DFT results

Calculations on an O vacancy in amorphous InGaZnO4 (mean over samples, Fermi level at the conduction band minimum, against ½O2) with HISS (remark: a learned potential made the glass; not checked against measurements) yield a lowest formation energy plus long-range migration barrier (charge +2) of 4.60 eV.
With HSE06, we obtain for interstitial H in amorphous Ga-Zn oxide (Ga:Zn = 2:1) (168-atom sample no. 5, Fermi level at the conduction band minimum, against ½H2) (remark: a learned potential made the glass; the activation energy is too high, to judge by measurements) a lowest formation energy plus long-range migration barrier (charge +1) of 0.99 eV.
Calculations on interstitial H in amorphous In-W-O with an In/W atomic ratio of 14/1 (model 1 (156 atoms/cell), Fermi level at E_C, reservoir ½H₂) with HSE06 (remark: a learned potential made the glass; the activation energy is too high, to judge by measurements) yield a lowest formation energy plus long-range migration barrier (charge +1) of -0.04 eV.
Calculations on oxygen vacancy in amorphous In–Zn–O (In:Zn = 1:2) (model 3 (156 atoms/cell), Fermi level at E_C, reservoir ½O₂) with HSE06 (relaxed in HSE06) (remark: a learned potential made the glass; not checked against measurements) yield a lowest formation energy plus long-range migration barrier (charge +2) of 2.71 eV.
Calculations on an O vacancy in amorphous In-Zn oxide (In:Zn = 1:5) (150-atom sample no. 6, Fermi level at the conduction band minimum, against ½O2) with r²SCAN (remark: a learned potential made the glass; not checked against measurements) yield a lowest formation energy plus long-range migration barrier (charge +2) of 2.73 eV.
Calculations on hydrogen interstitial (H_i) in a-In-Ga-Zn-O with In:Ga:Zn = 1:3:6 (model 7 (154 atoms/cell), Fermi level at E_C, reservoir ½H₂) with r²SCAN (remark: a learned potential made the glass; the activation energy is too high, to judge by measurements) yield a lowest formation energy plus long-range migration barrier (charge +1) of 0.31 eV.
Calculations on V_O defect in amorphous In-Ga-Zn oxide, In/Ga/Zn = 1/3/2 (model 4 (168 atoms/cell), Fermi level at E_C, reservoir ½O₂) with HSE06 (relaxed in HSE06) (remark: a learned potential made the glass; not checked against measurements; corrected for the glass's own relaxation) yield a lowest formation energy plus long-range migration barrier (charge +2) of 4.17 eV.
Calculations on interstitial H in amorphous In-Ga-O with an In/Ga atomic ratio of 2/1 (model 2 (180 atoms/cell), Fermi level at E_C, reservoir ½H₂) with r²SCAN (remark: a learned potential made the glass; the activation energy is too high, to judge by measurements) yield a lowest formation energy plus long-range migration barrier (charge +1) of 0.00 eV.